Calculated properties

the decomposition CH3CCH* → CH3CC* + H* over Si-terminated PtSi(011), indexed with b < a < c was studied in harmonic transition-state theory on r²SCAN+rVV10//rev-vdW-DF2 (remark: the same calculation in rev-vdW-DF2 missed its lab check on barriers), where its log10 of the forward rate constant in s⁻¹ at 200 °C equals -6.5, its log10 of the forward rate constant in s⁻¹ at 300 °C equals -2.8, its log10 of the forward rate constant in s⁻¹ at 400 °C equals -0.2, its log10 of the reverse reaction rate per site in s⁻¹ at unit coverages and 300 °C equals -1.3 and its log10 of the reactive uptake coefficient per gas-surface collision at T = 300 °C equals 0.0.

Within PBEsol + Boltzmann transport with a constant mean free path, YRh2 [Fd-3m] (r2SCAN structure) (remark: not checked against measurements) is found to have a three-axis-averaged transverse orbital Δρ/ρ(0) at Bℓ = 100 T nm (ℓ the mean free path) of 2.7 %, a three-axis-averaged transverse orbital Δρ/ρ(0) at Bℓ = 1000 T nm (ℓ the mean free path) of 65 %, an orbital contribution to the longitudinal magnetoresistance at Bλ = 100 T nm, averaged over x, y and z of 0.78 % and an orbital contribution to the longitudinal magnetoresistance at Bλ = 1000 T nm, averaged over x, y and z of 13 %.

Within HSE06-D3(BJ)//r²SCAN+rVV10, the reaction AsH3(g) + Cl* → AsH2* + HCl(g) (exchange with a surface group; the two bonds swap partners) at a surface Ge atom on Cl-covered Ge(111) (1.25 nm² supercell) (remark: not checked against measurements) is found to have a precursor-state adsorption energy before reaction (negative = bound) of -0.16 eV, a reaction energy ΔE, separated reactants → separated products of -0.24 eV, a reaction energy from separated reactants to adsorbed products, before desorption of -0.42 eV and a desorption energy of the gaseous product of 0.18 eV.

The reaction 1/2 N2(g) → N(surface) on initially bare NiAl(110), after adsorbing 4.3 N per nm² (0.92 nm² cell) was studied in RPBE//r²SCAN+rVV10 (remark: r2SCAN+rVV10 missed its lab check; a rebuilt layer, which a real surface needn't reach), where its coverage-averaged reaction energy, 0 → this coverage equals 0.26 eV and its mean reaction energy between 1.1 nm⁻² and this coverage equals 0.28 eV.

An O atom (bonded to 3 In and 1 Ga; to 3 In without the defect; 3.20 Å from the defect) at an O vacancy (charge 0; the missing O was bonded to 3 In and 1 Ga; nearest metals Ga at 1.5 Å, In at 1.8 Å, In at 2.4 Å, In at 3.3 Å and Ga at 3.3 Å) in amorphous In-Ga-O with In:Ga = 3:1 was studied in DFT (r2SCAN) (remark: not checked against measurements; a learned potential made the glass; with the core hole its sign may differ), where its initial-state oxygen 1s core-electron binding energy minus its mean value in the film without defects equals 0.25 eV and its initial-state ΔBE(O 1s) vs. the same atom without the defect equals 0.50 eV.

Within DFT (r2SCAN), an O atom (neighbours Ga at 1.91 Å (which has 5 O), Zn at 1.94 Å (4 O), Zn at 2.07 Å (4 O), Zn at 2.22 Å (4 O); 3.93 Å from the defect) at an O vacancy (charge 0; the missing O was bonded to 3 In and 1 Ga; nearest metals Ga at 1.7 Å, In at 2.2 Å, In at 2.5 Å, In at 2.6 Å and Zn at 3.1 Å) in amorphous InGaZnO_x (In/Ga/Zn molar ratio 1/3/2) (remark: such values missed their lab check; a learned potential made the glass) is found to have a ¹⁷O QCC (C_Q) of 4.08 MHz and a quadrupole asymmetry parameter η of 0.37.

The reaction Si2H6(g) → SiH3* + SiH3* (dissociative adsorption; the two halves go to facing atoms of two dimer rows) at whichever two nearby dimer atoms give the lowest path (bare Si and bare Si) on clean Si(001)-2×1, strained by −3.0% in its plane (2.22 nm² cell) was studied in rev-vdW-DF2//r²SCAN+rVV10 (remark: not checked against measurements), where its precursor-state adsorption energy before reaction (negative = bound) equals -0.60 eV and its E_rxn at the most stable site found (product vs. separated reactants) equals -2.31 eV.

Within r²SCAN+rVV10, the band of the antisymmetric C-H stretch of CH3 bonded to C (the higher in wavenumber of 2 such; 2 modes per cell) at the reacting site after the step O-H* + Hf(MeCp)2Me(OMe) → O-Hf(MeCp)2(OMe)* + CH4 on alpha-cristobalite SiO2 (101) surface carrying 4.9 × 10¹⁴ single silanols/cm² (1.6 nm² surface cell) (remark: such values missed their lab check in r2SCAN+rVV10; the product may have lower forms) is found to have a harmonic freq. (intensity-weighted avg.) of 3131 cm^-1, a Morse estimate of the anharmonic vibrational wave number of 3006 cm^-1 and a vibrational wavenumber in the harmonic approximation with hydrogen exchanged for deuterium of 2318 cm^-1.

A pair made of a missing O atom and substitutional C on the O site (v_O–C_O) in monoclinic zirconia [P2_1/c, #14] (most favourable atomic arrangement for each defect charge) was studied in DD-r²SCAN (remark: the supercell may bias an open shell's anisotropy; not checked against measurements), where its rate of change of the formation energy with equibiaxial tensile strain in (001), charge -1, Fermi level at the top of the valence band equals -81 meV/% and its formation energy change per unit tensile strain under [100] uniaxial stress, q = -1, E_F at the valence band maximum equals -86 meV/%.

the gas-phase oxidative addition Ni(PF3)3 + SiH2Cl2 → NiH(SiHCl2)(PF3)3 was studied in r²SCAN-D4//ωB97X-D3(BJ) (remark: the same calculation in ωB97M-V missed its lab check on transition metals' reaction enthalpies; the bond is only partly broken in the product), where its H(products) − H(reactants) at 298 K equals -89.4 kJ/mol.

an isolated neutral Sb–Re atom pair (lowest electronic state identified) was studied in scalar-relativistic r²SCAN, where its highest occupied orbital eigenvalue ε_H at 1.5 Å equals -4.82 eV, its highest occupied orbital eigenvalue ε_H at 1.6 Å equals -4.50 eV, its highest occupied orbital eigenvalue ε_H at 1.8 Å equals -5.36 eV, its highest occupied orbital eigenvalue ε_H at 2 Å equals -4.42 eV, its highest occupied orbital eigenvalue ε_H at 2.2 Å equals -4.36 eV and its highest occupied orbital eigenvalue ε_H at 2.4 Å equals -4.08 eV.

Within optB88-vdW//rev-vdW-DF2, CHCHC adsorbed on Si-terminated Mo3Si(110) (remark: the same calculation in rev-vdW-DF2 missed its lab check) is found to have a formation energy with CH4(g) and H2(g) as reference states of 3.19 eV.

interstitial Se inside the layer in free-standing monolayer InSe was studied in r²SCAN+rVV10 (remark: such values missed their lab check), where its (+/2+) defect level above the top of the valence band equals -0.40 eV, its (+/2+) defect level below the bottom of the conduction band equals 2.47 eV, its absolute (+2/+1) transition level (vacuum level = 0) equals -6.67 eV, its (0/+) defect level above the top of the valence band equals -0.16 eV, its (0/+) defect level below the bottom of the conduction band equals 2.23 eV and its absolute (+1/0) transition level (vacuum level = 0) equals -6.43 eV.

Interstitial C in 2H-MoSe2 [P63/mmc] was studied in hybrid DFT (HSE06) (remark: a lower state may be missing; this method missed its lab check), where its most positive stable charge equals 0.00 e and its lowest stable charge state equals -2 e.

SiCl2(ads) on freestanding ML-MoS2 (molecular adsorption, coverage 0.72 nm⁻²) was studied in RPBE-D3//r²SCAN+rVV10 (remark: not checked against measurements), where its E_ad (negative values indicate attraction to the surface) equals -0.57 eV.

the aqueous cleavage of the Si-O bond of Si(OSiH3)2(CH3)-OSiH3 (a cluster model of a low-k organosilicate) by HO2⁻ (keeping its O-O bond) (associative attack at 1 molar etchant, with 3 more water molecules included explicitly) was studied in PBE0-D3(BJ)/SMD//B3LYP-D4 (remark: this method missed its lab check), where its reactant-complex free energy at 25 °C, referenced to the free reactants equals 29.2 kJ/mol, its free energy of the Si–O bond-forming transition state TS1 relative to the isolated reactants at 25 °C equals 51.8 kJ/mol, its ΔG(INT) vs. separated reactants (adduct, 25 °C) equals 30.2 kJ/mol, its Gibbs free energy of TS2 (Si–O bond cleavage) relative to the separated reactants at 25 °C equals 61.0 kJ/mol and its relative free energy of the product complex (PC) at 25 °C, with the sum of the isolated reactants set to zero equals 20.9 kJ/mol.

Within r²SCAN+rVV10, EtCOOH adsorbed on Ru(0001), with a quarter layer of O in hcp hollows (2×2) (coverage 0.99 per nm², intact) is found to have a shortest interfacial O-Ru bond, adsorbate O to substrate Ru of 2.12 angstrom, a H-bond distance (shortest), adsorbate O-H donor, H···O acceptor of 1.62 angstrom, a largest change in carbon-oxygen bond length on adsorption of -0.050 angstrom and a largest change in oxygen-hydrogen bond length on adsorption of 0.035 angstrom.

the first transition state in the aqueous cleavage of the Si-H bond of Si(OH)3-H by HF2⁻ (3 further explicit waters, etchant at 1 mol/L, associative path; at this point: Si-F forms and H transfer) was studied in ωB97M-V/SMD//B3LYP-D4, where its Wiberg bond order (WBO) of the silicon–hydrogen bond to the leaving group equals 0.82, its IAO net charge q(Si) of the central atom equals 1.67 e, its IAO charge q(H) of the leaving atom equals -0.25 e and its WBI of the forming Si–F bond equals 0.22.

V_O point defect at the 180° DW on (010) in o-HfO2 (Pca2_1) (with the tetragonal pattern kept and the polar layers in register, at -1% biaxial strain across the polar axis, charge +2, defect at (0.25, 0.75, 0.25) of the non-polar parent's cell, 3-fold O site, one defect per 53 Å² of wall, wall moving with oxygen staying in its cation tetrahedron) was studied in PBEsol on r²SCAN+rVV10 geometries (remark: not checked against measurements), where its ΔE‡ for motion of the undefected domain wall, same area of wall equals 0.182 eV.

Within rev-vdW-DF2, H2S adsorbed on bare θ-TaN(0001), ending in Ta (coverage 1.12 per nm², intact) (remark: the surface is metastable, as it has a lower form; at best metastable, as a reacted form is lower in r2SCAN+rVV10) is found to have a shortest interfacial S-Ta bond, adsorbate S to substrate Ta of 2.48 angstrom.

Within hybrid DFT (HSE06), C on Se's site in free-standing monolayer 1T-PtSe2 (remark: depends on the cell's size; a hybrid suits the metal reservoir poorly; not checked against measurements) is found to have a formation energy when neutral (from graphite and solid Se) of 4.11 eV.

the gas-phase reaction Ru(iPr-amd)2(CO)2 → Ru(iPr-amd)2(CO) + CO (iPr-amd: N,N'-diisopropylacetamidinato) was studied in a collision-limit estimate on PBE0-D3(BJ) (remark: not checked against measurements), where its log10 of the upper limit to the high-pressure-limit rate constant (s⁻¹) at 200 °C equals -3.8, its log10 of the upper limit to the high-pressure-limit rate constant (s⁻¹) at 300 °C equals 0.2 and its log10 of the upper limit to the high-pressure-limit rate constant (s⁻¹) at 400 °C equals 3.0.

Within r²SCAN+rVV10, the etch step *AlCl + *Cl → AlCl2(g) (the Al is an adatom, and takes Cl from the terrace) on Al(111) + 5.4 Cl nm⁻² (terrace) (1.10 nm² supercell) (remark: not checked against measurements; another form of the site takes a further ligand with no barrier) is found to have a ΔE_r for forming the adsorbed products, before they desorb of -0.49 eV.

An O atom (bonded to 2 In and 2 Zn; 2.96 Å from the defect) at an O vacancy (charge +2; the missing O was bonded to 2 In, 1 Ga and 1 Zn; nearest metals In at 2.3 Å, Zn at 2.4 Å, In at 2.4 Å, Ga at 2.7 Å and Zn at 3.2 Å) in a-InGaZnO4 model prepared by cooling at 3 K/ps was studied in LAK on r²SCAN geometries (remark: such values missed their lab check; a learned potential made the glass), where its ¹⁷O QCC (C_Q) equals -2.67 MHz.

the gas-phase dissociation SnCl3(NEtMe)⁺ → SnCl3⁺ + NEtMe was studied in ωB97M-V//ωB97X-D3(BJ) (remark: not checked against measurements; the ion is at best metastable), where its 0 K dissociation energy equals 2.97 eV.

AlH(N(CH3)3) adsorbed on Mo(110) was studied in rev-vdW-DF2 (remark: this method missed its lab check), where its E_f (vs. Al(s), CH4(g), NH3(g), H2(g)) equals 0.15 eV.

Within r²SCAN + Landauer transport, the fcc Cu Σ9 (221)[1-10] symmetrical tilt grain boundary containing Co (dopant on Cu site, 5.21 dopant atoms/nm²) (remark: this method missed its lab check on pure metals' clean boundaries; the solute hardly binds there; the solute's site lies off the boundary plane; what a magnetic solute adds depends strongly on the functional) is found to have an increase in resistance-area product over the clean boundary of 0.16 fΩ m², an AR of 0.408 fΩ m², an average electron reflection coefficient of 31.7 % and a specific Landauer conductance (per unit area) of 0.7778 ×10¹⁵ S/m².

Within HSE06 on r²SCAN geometries, a Ga atom (neighbours O at 1.80, 1.84, 1.87 and 1.90 Å; nearest metal Zn at 2.69 Å; 2.67 Å from the defect) at an O vacancy holding two H (charge +1; as two H on metals; the missing O was bonded to 2 Ga and 1 Zn; nearest metals Ga at 1.7 Å, Zn at 1.8 Å, Ga at 2.9 Å, Zn at 3.5 Å and Zn at 3.5 Å) in amorphous Ga-Zn-O with Ga:Zn = 1:5 (remark: a learned potential made the glass; this form is never the stable one in HSE06) is found to have a s-like net spin within the atom's PAW radius of -0.002 electrons, a p-electron spin moment of the atom within its PAW sphere of -0.003 electrons and a l = 2 spin population in the atom's PAW augmentation sphere of 0.001 electrons.

Within HSE06 + transition-state theory with a kT/h prefactor, a three-N-backed Al dangling-bond trap near Si3N4 on polar-face Al0.25Ga0.75N (0.7 Å into the Al0.25Ga0.75N from interface 1, the metal face, (0001), of Al0.25Ga0.75N against Si3N4, total charge 0, reaction: among the atoms of Al-H + HF, a step that breaks Al-H and N-H and forms H-H) (remark: one path at one site in one model; a more direct path may be much lower; not checked against measurements) is found to have a decadic logarithm of the forward rate constant in 1/s, corrected for zero-point energy, at 125 °C of 10.1, a decadic logarithm of the forward rate constant in 1/s, corrected for zero-point energy, at 400 °C of 11.5, a log10(k_reverse [s⁻¹]) at 125 °C, incl. ZPE of 7.0 and a log10(k_reverse [s⁻¹]) at 400 °C, incl. ZPE of 9.6.

The reaction O-H* + HfCp(NMe2)3 → O-Hf(C5H5)(NMe2)2* + HNMe2 (HfCp(NMe2)3 = (cyclopentadienyl)tris(dimethylamido)hafnium) on NH2/OH/NH-terminated amorphous Si2N2O (1.7, 3.4 and 3.4 groups/nm², respectively) (surface cell area 1.18 nm², p = 10 Pa) was studied in transition-state theory on r²SCAN+rVV10 (remark: this method missed its lab check on sticking probabilities; its edge-sharing tetrahedra may be unusually reactive; one patch of a glass that a learned potential made; the slab has a lower form), where its common logarithm of the net per-site reaction rate in s⁻¹ at 150 °C, competition from other reactions ignored equals 4.1, its common logarithm of the net per-site reaction rate in s⁻¹ at 250 °C, competition from other reactions ignored equals 4.1, its common logarithm of the net per-site reaction rate in s⁻¹ at 350 °C, competition from other reactions ignored equals 3.8 and its common logarithm of the net per-site reaction rate in s⁻¹ at 450 °C, competition from other reactions ignored equals 3.1.

F at the Σ11 (113)[1-10] symmetric tilt grain boundary in fcc Rh (substituting for Rh 0.8 Å from the boundary plane, one solute atom per 0.84 nm²) was studied in DFT (r2SCAN) (remark: this method missed its lab check), where its solute segregation energy, referenced to a substitutional site in bulk Rh (negative values favour segregation) equals -0.81 eV.

perovskite SrTiO3 with 1 Y for Ti and 1 Ta for Ti in 8 formula units (lowest arrangement found, stress-free, space group P1, pseudocubic axes a ≤ b ≤ c) was studied in r²SCAN+rVV10 (remark: not checked against measurements; the cell is polar, so this may be a frozen ferroelectric's response; omits the quantum motion that keeps real SrTiO3 non-polar; includes local shifts around the defects), where its formal-charge ionic polarization equals 21.3 μC cm⁻².